First-principles data

* LuSbO4(11-1) surface (P2/c, no. 13): DFT-r2SCAN VBM depth below vacuum 7.17 eV
* ScOBr (P213), (110) surface: r2SCAN+D4 VBM depth below vacuum 7.20 eV